crystal & case & method & remark & energy to transfer that O atom into the electrode [eV] \\
\hline
(001)-oriented polar orthorhombic HfO$_2$ (space group Pca2_1) between short-circuited (110)-oriented platinum electrodes & 8 cation planes thick, fcc Pt strained to fit the film, abrupt single-domain model, polarization counted from cubic fluorite, polarized from bottom to top, with one O moved from the film's outermost layer into the electrode at the bottom interface, one per 79 Å², neutral cell & PBEsol with a finer k-mesh on r2SCAN+rVV10 geometries & the same calculation in r2SCAN+rVV10 missed its lab check; the electrode is strained by up to 6.2%; an electrode reconstructed; the defect may be spread over several sites; includes a change in the film far from the defect & 3.08 \\
shorted metal-ferroelectric-metal structure of Pca2_1 ZrO$_2$(001) with Ti-terminated TiN(111) as top and bottom electrodes & 8 cation planes thick, rock-salt TiN strained to fit the film, abrupt single-domain model, polarization counted from cubic fluorite, polarized from bottom to top, with one O moved from the film's outermost layer into the electrode at the top interface, one per 80 Å², neutral cell & PBEsol with a finer k-mesh on r2SCAN+rVV10 geometries & the same calculation in r2SCAN+rVV10 missed its lab check; an electrode reconstructed; the defect may be spread over several sites & -0.41 \\